Calculated properties

Task: estimate the DD-PBE0 on HSE06 geometries result for the Hf–F complex (Hf_{La}–F_{O}) in hexagonal La₂O₃ (P3̄m1) (charge -1, spin 1/2, on the O site with 6 La at a mean 2.73 Å, about C1 symmetry, nucleus: La with 7 O at 2.32 to 2.79 Å, 6.68 Å from the atom with the most spin) (remark: the cell is far too small for this state; the isotropic part lacks core polarization).
Answer: ¹³⁹La Fermi contact hyperfine coupling 21.4 MHz and lanthanum-139 axial hyperfine parameter b (with A∥ = a + 2b) -0.33 MHz